Calculated properties

Compound	Symmetry	Method	Result
K1 O4 Ru1 Sr1	P4/nmm, #129	r²SCAN	largest atomic moment 1.29 μB; magnetisation 0.00 T; lead of parallel spins over the best other order -91 meV per magnetic atom
Br3 La2 N1	Ibam, #72	r²SCAN	formation energy -2.22 eV per atom